Task: estimate the DFT (r2SCAN) result for RbLiGeF6 in P312 (remark: doubtful).
Answer: hole mass (harmonic mean over directions) 8.226 m_e

Task: estimate the DFT-PBEsol result for orthorhombic lithium stannate (Li₂SnO₃) in Cmc2₁.
Answer: hole mass (harmonic mean over directions) 1.269 m_e

Q: What does DFT-PBEsol give for monoclinic ordered Zn₀.₅Cd₀.₅O₂ in P2₁/c?
A: The hole mass (harmonic mean over directions) is 1.135 m_e, the shear modulus (Hill average) is 49.33 GPa, the Young's modulus (Hill average) is 132.2 GPa, the highest zone-centre vibration of the computed cell is 853.6 cm⁻¹, the energy of mixing from ZnO2 and CdO2 in the Pa-3 structure is 26.35 meV/atom and the Poisson's ratio (Hill average) is 0.340.

Q: What does BEEF-vdW give for tetragonal AgCuNaPS₄ in I4̄?
A: The hole mass (harmonic mean over directions) is 0.962 m_e, the shear modulus (Hill average) is 13.34 GPa, the Young's modulus (Hill average) is 36.43 GPa, the highest zone-centre vibration of the computed cell is 484.9 cm⁻¹, the Poisson's ratio (Hill average) is 0.366 and the longitudinal speed of sound in a polycrystal is 4.282 km/s.

Q: What does DFT (r2SCAN) give for monoclinic HgCd₂ZnMg₂Te₆ in Cm?
A: The hole mass (harmonic mean over directions) is 0.317 m_e and the energy of mixing from Mg3Cd2HgTe6 and Zn3Cd2HgTe6 in the Cm structure is 4.028 meV/atom.

Q: What does revTPSS give for half-Heusler CoNbGe (remark: doubtful)?
A: The hole mass (harmonic mean over directions) is 0.595 m_e.

Q: What does DFT-PBEsol give for orthorhombic ordered MgS₀.₆Se₀.₄ in Immm?
A: The hole mass (harmonic mean over directions) is 0.566 m_e.

Q: What does SCAN give for Cu2SiSeTe2 in Cmc21?
A: The hole mass (harmonic mean over directions) is 0.512 m_e.

Task: estimate the DFT-PBEsol result for orthorhombic SnCs₂Br₂Cl₂I₂ in Fmmm (remark: doubtful).
Answer: hole mass (harmonic mean over directions) 0.855 m_e

Task: estimate the PBEsol+D3 result for tetragonal PbSr₄Se₅ in I4/m.
Answer: hole mass (harmonic mean over directions) 0.386 m_e

Q: What does EV93 give for GaAl3BAs5 in Imm2?
A: The hole mass (harmonic mean over directions) is 0.246 m_e.

Q: What does DFT-PBEsol give for Sr4PSbCl2 in P2/m?
A: The hole mass (harmonic mean over directions) is 0.459 m_e, the shear modulus (Hill average) is 16.74 GPa, the Young's modulus (Hill average) is 42.11 GPa, the highest zone-centre vibration of the computed cell is 225.3 cm⁻¹, the Poisson's ratio (Hill average) is 0.258 and the longitudinal speed of sound in a polycrystal is 3.672 km/s.